Calculated properties

| formula | symmetry | system | functional | calculated band gap E_g [eV] |
|---|---|---|---|---|
| ordered W0.5Mo0.5O3 | No. 6 | 2D slab, 1-layer-thick film | r²SCAN | 1.45 |